Simulation summary

When B substituting for C (next to 2 Sc and 4 Ta) in ScTaC2 (Pmmn) (12.5% B) is calculated with GGA-PBEsol, the DOS near E$_F$ (about ±0.4 eV) is 0.227 states/eV per atom.

We ran HSE06 on a neutral platinum vacancy defect (site 3 of 3) in Pt$_5$AgZn$_6$ (No. 65) (36-atom cell) and found that its DOS near E$_F$ (about ±0.4 eV) is 0.184 states/eV per atom.

We ran rev-vdW-DF2 on a substitutional zirconium impurity at the titanium site in Ti$_3$Ir$_2$Sn$_3$ (No. 189) (1 in 9) and found that its DOS near E$_F$ (about ±0.4 eV) is 0.722 states/eV per atom.

When Sr$_5$InGe$_2$ (No. 69) is calculated with r²SCAN, the DOS near E$_F$ (about ±0.4 eV) is 0.712 states/eV per atom.

We ran r2SCAN+SOC on Zr4NbCN4 (R-3m) and found that its DOS near E$_F$ (about ±0.4 eV) is 0.314 states/eV per atom.

When Sb substituting for Co in PtCoO2 (R-3m) (1 in 7) is calculated with vdW-DF3-opt2, the DOS near E$_F$ (about ±0.4 eV) is 0.470 states/eV per atom.

When the neutral hydrogen interstitial in Ti$_2$Au (No. 139) (27-atom cell) is calculated with GGA-PBEsol, the DOS near E$_F$ (about ±0.4 eV) is 0.809 states/eV per atom.

We ran r2SCAN+SOC on a substitutional bismuth impurity at the aluminum site (site 2 of 2) in D022 TiAl$_3$ (1 in 27) and found that its DOS near E$_F$ (about ±0.4 eV) is 0.372 states/eV per atom.

When La$_2$Ir$_2$AlGa$_2$ (No. 8) is calculated with optB88-vdW, the DOS near E$_F$ (about ±0.4 eV) is 0.614 states/eV per atom and the mixing energy relative to La$_2$Ir$_2$Al$_3$ and La$_2$Ir$_2$Ga$_3$ in the C2/m structure is 7.312 meV atom⁻¹.

When La6Bi2AsTe3 (P-1) is calculated with rev-vdW-DF2, the DOS near E$_F$ (about ±0.4 eV) is 0.404 states/eV per atom.

When Si substituting for Bi in InBi (P4/nmm) (6.25% Si) is calculated with HSE06, the DOS near E$_F$ (about ±0.4 eV) is 0.276 states/eV per atom.

When Ba$_3$CaIr$_2$O$_9$ (No. 164) is calculated with r²SCAN, the DOS near E$_F$ (about ±0.4 eV) is 0.258 states/eV per atom, the DOS spin polarization near E$_F$ is -53.78 % and the largest atomic spin magnetic moment is 0.942 μ_B.

We ran GGA-PBEsol on the neutral copper interstitial in Gd$_6$BiO$_{12}$ (No. 148) (38-atom cell) and found that its DOS near E$_F$ (about ±0.4 eV) is 0.080 states/eV per atom, its DOS spin polarization near E$_F$ is 83.50 %, its net magnetic moment of the simulation cell (spin only) is 83 μ_B and its largest atomic spin magnetic moment is 6.840 μ_B.

When ZrPtGe (No. 62) is calculated with GGA-PBEsol (remark: doubtful: the average over energy may be far from the value at the Fermi level itself, and can even change the other way), the DOS near E$_F$ (about ±0.4 eV) is 0.288 states/eV per atom.

We ran HSE06 on Lu substituting for Zr (site 1 of 2) in Ti2Zr2MoC5 (R3m) (1 in 8) and found that its DOS near E$_F$ (about ±0.4 eV) is 0.163 states/eV per atom.

We ran vdW-DF3-opt1 on Y$_4$PdS$_2$ (No. 63) and found that its DOS near E$_F$ (about ±0.4 eV) is 0.657 states/eV per atom.